According to HSE06-D3(BJ)//r²SCAN+rVV10, the reaction O-H* + TaCl5 → O-TaCl4* + HCl (first ligand exchange) on hydroxylated ZrO₂(001) of the monoclinic phase, with 7.5 bridging OH groups per nm² (simulation cell of area 1.07 nm²) has a theoretical band gap of the thin slab before the reaction step (surface states included) of 5.52 eV, a vacuum-aligned highest occupied eigenvalue of the initial slab of -7.86 eV, an energy of the slab's lowest unoccupied state relative to the vacuum level before reaction of -2.35 eV, a theoretical gap between the highest occupied and lowest unoccupied levels of the reacted thin slab (surface states included, any gaseous product removed) of 4.58 eV, a position of the slab's highest filled level on the vacuum scale following the reaction and release of any volatile product of -8.38 eV and a vacuum-referenced LUMO level of the slab after the step and desorption of any gaseous product of -3.80 eV.